First-principles data

Task: estimate the DFT (r2SCAN) result for the sodium thallium fluoride Na5TlF8 (I-4, no. 82).
Answer: root-mean-square displacement of Na along one axis at 298 K 0.136 Å, root-mean-square displacement of Tl along one axis at 298 K 0.090 Å and root-mean-square displacement of F along one axis at 298 K 0.118 Å

Task: estimate the DFT (r2SCAN) result for BaRuOF4 (Pbcm, no. 57).
Answer: root-mean-square displacement of Ba along one axis at 298 K 0.099 Å, root-mean-square displacement of Ru along one axis at 298 K 0.077 Å, root-mean-square displacement of O along one axis at 298 K 0.098 Å and root-mean-square displacement of F along one axis at 298 K 0.120 Å

Task: estimate the DFT (r2SCAN) result for Cu2CdGeTe2S2 (C2, no. 5).
Answer: root-mean-square displacement of Cu along one axis at 298 K 0.132 Å, root-mean-square displacement of Cd along one axis at 298 K 0.126 Å, root-mean-square displacement of Ge along one axis at 298 K 0.095 Å, root-mean-square displacement of Te along one axis at 298 K 0.102 Å and root-mean-square displacement of S along one axis at 298 K 0.102 Å

Q: What does r2SCAN+rVV10 give for the strontium bismuth gallium selenide Sr2BiGaSe5 (Cmc2_1, no. 36)?
A: The root-mean-square displacement of Sr along one axis at 298 K is 0.115 Å, the root-mean-square displacement of Bi along one axis at 298 K is 0.103 Å, the root-mean-square displacement of Ga along one axis at 298 K is 0.104 Å and the root-mean-square displacement of Se along one axis at 298 K is 0.106 Å.

Task: estimate the DFT (r2SCAN) result for CdGa4As4S (R3m, no. 160).
Answer: root-mean-square displacement of Cd along one axis at 298 K 0.121 Å, root-mean-square displacement of Ga along one axis at 298 K 0.096 Å, root-mean-square displacement of As along one axis at 298 K 0.090 Å and root-mean-square displacement of S along one axis at 298 K 0.104 Å

Q: What does DFT (r2SCAN) give for LaRhP (I41md)?
A: The root-mean-square displacement of La along one axis at 298 K is 0.087 Å, the root-mean-square displacement of Rh along one axis at 298 K is 0.088 Å and the root-mean-square displacement of P along one axis at 298 K is 0.086 Å.

Q: What does DFT (r2SCAN) give for the lead yttrium copper sulfide PbYCuS3 (Pnma, no. 62)?
A: The root-mean-square displacement of Pb along one axis at 298 K is 0.170 Å, the root-mean-square displacement of Y along one axis at 298 K is 0.088 Å, the root-mean-square displacement of Cu along one axis at 298 K is 0.118 Å and the root-mean-square displacement of S along one axis at 298 K is 0.094 Å.

Q: What does r2SCAN+rVV10 give for Zn2Sn2SbAs3 (C2, no. 5)?
A: The root-mean-square displacement of Zn along one axis at 298 K is 0.115 Å, the root-mean-square displacement of Sn along one axis at 298 K is 0.100 Å, the root-mean-square displacement of Sb along one axis at 298 K is 0.100 Å and the root-mean-square displacement of As along one axis at 298 K is 0.098 Å.

Q: What does DFT (r2SCAN) give for RbAu(IO3)4 (C2, no. 5)?
A: The root-mean-square displacement of Rb along one axis at 298 K is 0.143 Å, the root-mean-square displacement of Au along one axis at 298 K is 0.102 Å, the root-mean-square displacement of I along one axis at 298 K is 0.109 Å and the root-mean-square displacement of O along one axis at 298 K is 0.140 Å.

Task: estimate the DFT (r2SCAN) result for MgCdS2 (P-4m2).
Answer: root-mean-square displacement of Mg along one axis at 298 K 0.116 Å, root-mean-square displacement of Cd along one axis at 298 K 0.129 Å and root-mean-square displacement of S along one axis at 298 K 0.112 Å

Q: What does r2SCAN+U give for MgW4O12 (P1)?
A: The root-mean-square displacement of Mg along one axis at 298 K is 0.090 Å, the root-mean-square displacement of W along one axis at 298 K is 0.056 Å and the root-mean-square displacement of O along one axis at 298 K is 0.080 Å.